Calculated properties

When the reaction Si-CH3 + HBr → Si-Br + CH4 of one molecule with one Si-CH3 bond in amorphous carbon-doped silicon oxide (SiCOH) with a methyl/Si molar ratio of unity (represented by Si22C22O33H66) (at one 1.84 Å bond picked for a low transition state, with the attacked Si bonded to 3 O and 1 C, and the leaving C to 3 H and 1 Si at angles of 111°, 111° and 112° to the bond, with the molecule beside it, before it reacts) is calculated with r2SCAN+rVV10 (remark: the glass is a bond-switching model), the attacked-Si Bader charge is 3.14 e, the leaving C Bader charge is -0.78 e, the AIM charge on the bromine atom from the reactant molecule is -0.29 e and the transferred-H Bader charge is 0.27 e.

When the reaction Si-C + CH3OH → Si-OCH3 + H-C of one molecule with one Si-C bond in SiOCN glass (H atomic fraction 11%, model stoichiometry Si40O40N18C10H14) (at one 1.84 Å bond picked as typical, with the attacked Si bonded to 1 O and 3 C, and the leaving C to 2 H and 2 Si at angles of 105°, 109° and 114° to the bond, with the molecule beside it, before it reacts) is calculated with r2SCAN+rVV10 (remark: the glass is a bond-switching model), the attacked-Si Bader charge is 2.88 e, the leaving C Bader charge is -1.47 e, the AIM charge on the oxygen atom from the reactant molecule is -1.18 e and the transferred-H Bader charge is 0.62 e.

We ran r2SCAN+rVV10 on the reaction Si-O + HCl → Si-Cl + H-O of one molecule with one Si-O bond in a-Hf2Si2O5N2 (at one 1.62 Å bond picked as typical, with the attacked Si bonded to 4 O, and the leaving O to 1 Si and 2 Hf at angles of 125° and 126° to the bond, before the molecule comes) (remark: a learned potential made the glass) and found that its attacked-Si Bader charge is 3.24 e and its leaving O Bader charge is -1.53 e.

When the reaction Si-H + HCl → Si-Cl + H2 of one molecule with one Si-H bond in a-SiCN:H with 21 at.% H (modeled as Si46N32C26H28) (at one 1.5 Å bond picked as typical, with the attacked Si bonded to H at 1.50, C at 1.82, C at 1.84 and C at 1.88 Å, and the leaving H to 1 Si, before the molecule comes) is calculated with r2SCAN+rVV10 (remark: the glass is a bond-switching model), the attacked-Si Bader charge is 2.76 e and the leaving H Bader charge is -0.68 e.

When the reaction Si-OH + CH3OH → Si-OCH3 + H2O of one molecule with one Si-OH bond in amorphous Si36O75H6 cell representing SiO2 with one OH per six silicon atoms (at one 1.61 Å bond picked as typical, with the attacked Si bonded to 4 O, and the leaving O to 1 H and 1 Si at an angle of 123° to the bond, with the molecule beside it, before it reacts) is calculated with r2SCAN+rVV10 (remark: the glass is a bond-switching model; other bonds change too), the attacked-Si Bader charge is 3.26 e, the leaving O Bader charge is -1.46 e, the AIM charge on the oxygen atom from the reactant molecule is -1.28 e and the transferred-H Bader charge is 0.68 e.

We ran r2SCAN+rVV10 on the reaction Si-O + NH3 → Si-NH2 + H-O of one molecule with one Si-O bond in amorphous ZrSiO4 (at one 1.68 Å bond picked as typical, with the attacked Si bonded to 4 O, and the leaving O to 2 Si and 1 Zr at angles of 87° and 123° to the bond, before the molecule comes) (remark: a learned potential made the glass) and found that its attacked-Si Bader charge is 3.24 e and its leaving O Bader charge is -1.64 e.

When the reaction Si-C + CH3OH → Si-OCH3 + H-C of one molecule with one Si-C bond in hydrogenated amorphous silicon carbide (SiC:H) with 42% H (modelled as Si40C44H60) (at one 1.88 Å bond picked as typical, with the attacked Si bonded to 3 C and 1 Si, and the leaving C to 2 H and 2 Si at angles of 101°, 113° and 116° to the bond, in the product) is calculated with r2SCAN+rVV10 (remark: the glass is a bond-switching model), the attacked-Si Bader charge is 2.15 e, the leaving C Bader charge is -0.72 e, the AIM charge on the oxygen atom from the reactant molecule is -1.43 e and the transferred-H Bader charge is 0.05 e.

When the reaction Si-O + CH3OH → Si-OCH3 + H-O of one molecule with one Si-O bond in amorphous Zn2SiO4 (at one 1.66 Å bond picked for a low transition state and for a low product, with the attacked Si bonded to 4 O, and the leaving O to 1 Si and 2 Zn at angles of 125° and 130° to the bond, at the transition state) is calculated with r2SCAN+rVV10 (remark: a learned potential made the glass; other bonds change too; the highest of 2 saddles), the attacked-Si Bader charge is 3.19 e, the leaving O Bader charge is -1.42 e, the AIM charge on the oxygen atom from the reactant molecule is -1.23 e and the transferred-H Bader charge is 0.62 e.

We ran r2SCAN+rVV10 on the reaction Si-H + H2S → Si-SH + H2 of one molecule with one Si-H bond in hydrogenated amorphous silicon, with 10% H (modelled as H12Si108) (at one 1.5 Å bond picked for a low transition state, with the attacked Si bonded to 1 H and 3 Si, and the leaving H to 1 Si, at the transition state) (remark: a learned potential made the glass; the highest of 3 saddles; a higher saddle may lie on the way; the gap nearly closes, so one determinant may be unreliable) and found that its attacked-Si Bader charge is -0.01 e, its leaving H Bader charge is -0.02 e, its AIM charge on the sulfur atom from the reactant molecule is -0.41 e and its transferred-H Bader charge is -0.01 e.

When the reaction Si-O + HF → Si-F + H-O of one molecule with one Si-O bond in a-Na2Si2O5 (at one 1.67 Å bond picked as typical, with the attacked Si bonded to 4 O, and the leaving O to 2 Si at an angle of 128° to the bond, with the molecule beside it, before it reacts) is calculated with r2SCAN+rVV10 (remark: a learned potential made the glass; other bonds change too), the attacked-Si Bader charge is 3.22 e, the leaving O Bader charge is -1.61 e, the AIM charge on the fluorine atom from the reactant molecule is -0.82 e and the transferred-H Bader charge is 0.72 e.

When the reaction Si-O + HBr → Si-Br + H-O of one molecule with one Si-O bond in standard-density a-SiO2 network prepared by the bond-switch technique (at one 1.6 Å bond picked as typical, with the attacked Si bonded to 4 O, and the leaving O to 2 Si at an angle of 147° to the bond, with the molecule beside it, before it reacts) is calculated with r2SCAN+rVV10 (remark: the glass is a bond-switching model), the attacked-Si Bader charge is 3.27 e, the leaving O Bader charge is -1.63 e, the AIM charge on the bromine atom from the reactant molecule is -0.19 e and the transferred-H Bader charge is 0.21 e.

We ran r2SCAN+rVV10 on the reaction Si-O + NH3 → Si-NH2 + H-O of one molecule with one Si-O bond in a-CaMgSi2O6 (at one 1.68 Å bond picked as typical, with the attacked Si bonded to 4 O, and the leaving O to 2 Si and 1 Ca at angles of 89° and 124° to the bond, at the transition state) (remark: a learned potential made the glass; other bonds change too; the highest of 2 saddles) and found that its attacked-Si Bader charge is 3.15 e, its leaving O Bader charge is -1.60 e, its AIM charge on the nitrogen atom from the reactant molecule is -1.53 e and its transferred-H Bader charge is 0.49 e.

When the reaction Si-O + HBr → Si-Br + H-O of one molecule with one Si-O bond in amorphous fluorinated silicon oxide (SiOF) with 7 at.% fluorine (simulation cell Si36F8O68) (at one 1.62 Å bond picked as typical, with the attacked Si bonded to 4 O, and the leaving O to 2 Si at an angle of 150° to the bond, before the molecule comes) is calculated with r2SCAN+rVV10 (remark: the glass is a bond-switching model), the attacked-Si Bader charge is 3.28 e and the leaving O Bader charge is -1.64 e.

When the reaction Si-O + H2 → Si-H + H-O of one molecule with one Si-O bond in BSG oxide with a 4:15 B-to-Si atomic ratio (simulation cell Si30B8O72) (at one 1.63 Å bond picked as typical, with the attacked Si bonded to 4 O, and the leaving O to 2 Si at an angle of 124° to the bond, before the molecule comes) is calculated with r2SCAN+rVV10 (remark: the glass is a bond-switching model), the attacked-Si Bader charge is 3.25 e and the leaving O Bader charge is -1.63 e.

When the reaction Si-O + HCl → Si-Cl + H-O of one molecule with one Si-O bond in amorphous Si40O70 cell representing SiOₓ at x = 1.75 (at one 1.64 Å bond picked for a low product, with the attacked Si bonded to 3 O and 1 Si, and the leaving O to 2 Si at an angle of 139° to the bond, with the molecule beside it, before it reacts) is calculated with r2SCAN+rVV10 (remark: the glass is a bond-switching model), the attacked-Si Bader charge is 2.53 e, the leaving O Bader charge is -1.64 e, the AIM charge on the chlorine atom from the reactant molecule is -0.30 e and the transferred-H Bader charge is 0.32 e.

We ran r2SCAN+rVV10 on the reaction Si-N + HBr → Si-Br + H-N of one molecule with one Si-N bond in amorphous SiBCN with 8% H (modelled as Si28B24N54C8H10) (at one 1.66 Å bond picked as typical, with the attacked Si bonded to 3 N and 1 C, and the leaving N to 1 B and 1 Si at an angle of 144° to the bond, before the molecule comes) (remark: the glass is a bond-switching model) and found that its attacked-Si Bader charge is 3.01 e and its leaving N Bader charge is -2.19 e.